Calculated properties

Within DFT (r2SCAN), BaZnAsF (space group P4/nmm) (uniaxial strain ε = -2.4% along [100]) is found to have a volume of 21.2 Å³/atom.